We ran HSE06 ΔSCF on a C atom (bonded to 3 C at 1.52 to 1.56 Å; 0.5 Å from the defect's centre; 5.7 Å into the 4H-SiC from the interface at the Si face (0001) of 4H-SiC) at a Si vacancy (charge +1; spin moment 1 μB; 5.8 Å into the 4H-SiC from the interface at the Si face (0001) of 4H-SiC) in a stack of SiO2 on the {0001} faces of 4H-SiC (remark: atoms' shifts narrowly missed their lab check; one small model of the interface; the mean of any spin-split line; atoms move off their sites) and found that its C 1s core-level shift relative to the same atom in the defect-free structure is 2.42 eV.
We ran r²SCAN ΔSCF on r²SCAN+rVV10 geometries on a C atom (bonded to 3 H and N; one of 6 alike) of intact adsorbed HfCp(NMe2)3 on clean (110) surface of tungsten (0.88 nm⁻² coverage) (remark: not checked against measurements; partly dissociated, with a bond stretched by over 18%; the hole is probably overscreened in this small cell; a charge-transfer final state, so the main line may lie higher) and found that its ΔBE(C 1s) vs. C bonded to 3 H and N in HfCp(NMe2)3(g) (adsorbate-free surface work function added) is 0.09 eV and its final-state (screening) part of the C 1s shift (relative to C bonded to 3 H and N in gaseous HfCp(NMe2)3, after adding the adsorbate-free surface's work function) is -1.40 eV.
We ran HSE06 ΔSCF on r²SCAN+rVV10 geometries on a C atom (in a molecule with no bond to the surface; bonded to 3 H and C; one of 2 alike) of intact adsorbed HNEt2 on amorphous SiO2 surface at a coverage of 4.1 OH per nm² (0.69 nm⁻² coverage) (remark: not checked against measurements; one small patch, and a learned potential made the glass; the surface is metastable, as it has a lower form; at best metastable, as a reacted form is lower) and found that its core-level C 1s binding-energy shift (relative to C bonded to 3 H and C in gaseous HNEt2) is -0.46 eV.
When a C atom (in C6H14O3V; bonded to 3 H and C; one of 4 alike) of the adsorbed product of the step O-H* + VO(OiPr)3 → O-VO(OiPr)2* + iPrOH on hydroxylated α-Al2O3(0001) surface with 15.3 bridging OH groups per nm² (0.73 nm⁻² coverage) is calculated with HSE06 ΔSCF on r²SCAN+rVV10 geometries (remark: not checked against measurements; the product may have lower forms), the core-level C 1s binding-energy shift (relative to C bonded to 3 H and C in gaseous VO(OiPr)3) is -0.60 eV.
When a C atom (in CH3O3S; bonded to 3 H and S) of the adsorbed product of the step OH* + MeSO3H → O3SMe* + H2O on hydroxylated β-Ga2O3(010) at a terminal OH coverage of 5.8 nm⁻² and a bridging OH coverage of 5.8 nm⁻² (0.73 nm⁻² coverage) is calculated with PBEsol ΔSCF on r²SCAN+rVV10 geometries (remark: not checked against measurements; the product may have lower forms), the ΔE_B(C 1s) relative to gas-phase MeSO3H (C bound to 3 H and S) is -1.50 eV.
When a defect pair of interstitial O and a Be-for-Si substitution in 4H-SiC [P6_3mc, No. 186] (4H polytype, charge 0, on the Si site with 4 C at 1.89 to 1.90 Å, atom: C with 1 O at 1.58 Å and 3 Si at 1.86 to 2.00 Å, 1.6 Å from the defect) is calculated with r²SCAN ΔSCF (remark: such values missed their lab check), the C 1s XPS chemical shift vs. the equivalent site in the defect-free crystal is 1.91 eV, the C 1s BE shift referenced to the mean over C sites in the pristine host is 1.93 eV, the initial-state C 1s binding-energy shift with respect to the corresponding site in the pristine crystal is 1.95 eV and the core-hole screening component of the carbon 1s XPS chemical shift vs. the same crystallographic site in the defect-free crystal is -0.04 eV.
When a C atom (bonded to 2 O and C) of intact adsorbed acetic acid on fluorinated monoclinic HfO2(001) surface with 7.6 bridging F atoms per nm² (0.95 nm⁻² coverage) is calculated with HSE06 ΔSCF on r²SCAN+rVV10 geometries (remark: not checked against measurements; one of several forms of this termination; the surface is metastable, as it has a lower form; less sure, as electrons probably drifted into a level that the hole pulls down), the chemical shift ΔE_b of the carbon 1s binding energy relative to carbon bonded to 2 oxygen atoms and to carbon in AcOH vapour is 0.13 eV.
We ran r²SCAN ΔSCF on r²SCAN+rVV10 geometries on a C atom (in C10H9Ni; bonded to H and 2 C, and to 3 Mo of the surface) of reacted NiCp2 (split into C10H9Ni (on Mo) and H (on Mo)) on clean (110) surface of molybdenum (0.89 nm⁻² coverage) (remark: not checked against measurements; other products may be lower) and found that its C 1s BE shift from C with 4 bonded H neighbors in CH4 vapor (WF of the adsorbate-free surface added) is -1.74 eV, its carbon 1s chemical shift (initial-state part, relative to carbon bonded to 4 H in CH4 vapour, after adding the work function of the surface without adsorbates) is 2.58 eV and its final-state (FS) term of the C 1s CLS (ref. C bound to 4 H in CH4 gas, adsorbate-free surface WF added) is -4.32 eV.
We ran HSE06 ΔSCF on r²SCAN+rVV10 geometries on a C atom (in C12H33N4Zr; bonded to 2 H, N and C; C-N 1.45 Å, C-C 1.52 Å; one of 3 alike) of reacted Zr(NEtMe)4 (turned into C12H33N4Zr (with H from the slab, on O)) on β-Si3N4(0001) with 6.0 OH and 6.0 NH per nm² (coverage 0.67 per nm²) (remark: not checked against measurements; the surface is metastable, as it has a lower form; other products may be lower) and found that its C 1s XPS binding-energy shift from gaseous TEMAZ C bonded to 2 H, N and C is -0.19 eV.
We ran r²SCAN ΔSCF on r²SCAN+rVV10 geometries on a C atom (bonded to 3 H and C) of intact adsorbed Pt(MeCp)Me3 on Ru(0001) surface with a 1/4 ML p(2×2) oxygen adlayer in hcp hollow sites (0.99 nm⁻² coverage) (remark: not checked against measurements; partly dissociated, with a bond stretched by over 18%) and found that its core-level C 1s binding-energy shift (relative to C bonded to 3 H and C in gaseous Pt(MeCp)Me3, after adding the adsorbate-free surface's work function) is -1.18 eV, its initial-state part of the C 1s shift (relative to C bonded to 3 H and C in gaseous Pt(MeCp)Me3, after adding the adsorbate-free surface's work function) is 0.71 eV and its final-state (screening) part of the C 1s shift (relative to C bonded to 3 H and C in gaseous Pt(MeCp)Me3, after adding the adsorbate-free surface's work function) is -1.89 eV.
When a C atom (in C3H7O; bonded to H, O and 2 C) of reacted iPrOH (split into C3H7O (on Zn) and H (on O)) on hydroxylated wurtzite ZnO(0001), with 5.6 bridging OH per nm² (coverage 0.92 per nm²) is calculated with r²SCAN ΔSCF on r²SCAN+rVV10 geometries (remark: not checked against measurements; the slab has an unscreened polarization field; other products may be lower), the C 1s BE shift referenced to C bonded to H, O and 2 C in gas-phase iPrOH is -2.65 eV, the initial-state part of the C 1s shift (relative to C bonded to H, O and 2 C in gaseous iPrOH) is -1.20 eV and the final-state (screening) part of the C 1s shift (relative to C bonded to H, O and 2 C in gaseous iPrOH) is -1.45 eV.
When a C atom (in C5H5; bonded to H and 2 C, and to Ti of the surface; one of 5 alike) of reacted TiCp(NMe2)3 (split into C6H18N3Ti (on Si and Ti) and C5H5 (on Ti)) on bare C54-TiSi2(001) (coverage 0.64 per nm²) is calculated with r²SCAN ΔSCF on r²SCAN+rVV10 geometries (remark: not checked against measurements; the thin slab distorts; the surface is metastable, as it has a lower form; other products may be lower), the core-level C 1s binding-energy shift (relative to C bonded to H, 2 C and Ti in gaseous TiCp(NMe2)3, after adding the adsorbate-free surface's work function) is -1.52 eV, the initial-state part of the C 1s shift (relative to C bonded to H, 2 C and Ti in gaseous TiCp(NMe2)3, after adding the adsorbate-free surface's work function) is 0.67 eV and the final-state (screening) part of the C 1s shift (relative to C bonded to H, 2 C and Ti in gaseous TiCp(NMe2)3, after adding the adsorbate-free surface's work function) is -2.19 eV.
When a C atom (bonded to H and C; one of 2 alike) of gaseous acetylene (C2H2) (isolated molecular species) is calculated with all-electron r²SCAN ΔSCF on r²SCAN+rVV10 geometries, the carbon 1s core-electron binding energy shift (ΔCEBE) from C bonded to 4 H in gaseous CH4 is 0.53 eV.
We ran RPBE ΔSCF on r²SCAN+rVV10 geometries on a C atom (in C10H24N3W; bonded to 3 H and C; one of 6 alike) of the adsorbed product of the step W(NtBu)2(NMe2)2 → W(NtBu)2(NMe2)* + NMe2* on clean TiN(100) slab (0.86 nm⁻² coverage) (remark: not checked against measurements; the product may have lower forms; the hole is probably overscreened in this small cell) and found that its core-level C 1s binding-energy shift (relative to C bonded to 3 H and C in gaseous W(NtBu)2(NMe2)2, after adding the adsorbate-free surface's work function) is -1.67 eV.
We ran r²SCAN ΔSCF on a defect pair of a Ta-for-Hf substitution and a C-for-O substitution in ordered Hf0.5Zr0.5O2 [Pc, No. 7] (polar orthorhombic phase, Hf and Zr in alternate (001) planes, charge -3, on the O site with 2 Hf at 2.13 to 2.25 Å and 2 Zr at 2.13 to 2.26 Å, atom: C with 1 Ta at 1.98 Å, 2 Zr at 2.14 to 2.17 Å and 1 Hf at 2.20 Å, part of the defect) (remark: such values missed their lab check) and found that its C 1s core-level shift with respect to C_O in the -2 charge state is 0.36 eV, its C 1s initial-state CLS vs. C_O (q = -2) is 0.38 eV and its final-state contribution to the C 1s core-level shift relative to C on the O site in charge state -2 is -0.02 eV.
We ran RPBE ΔSCF on r²SCAN+rVV10 geometries on a C atom (in C8H20N2Si; bonded to 3 H and C; one of 6 alike) of reacted SiH2(NHtBu)2 (split into C8H20N2Si (on Ir) and 2 × H (on Ir)) on bare Ir(111) (coverage 0.63 per nm²) (remark: not checked against measurements; other products may be lower; the hole is probably overscreened in this small cell; a charge-transfer final state, so the main line may lie higher) and found that its core-level C 1s binding-energy shift (relative to C bonded to 3 H and C in gaseous SiH2(NHtBu)2, after adding the adsorbate-free surface's work function) is 0.07 eV.